Calculated properties

HfTaSiGe (No. 11)
functional: PET-OMat-S (machine-learned potential)
energy of formation: -0.48 eV/atom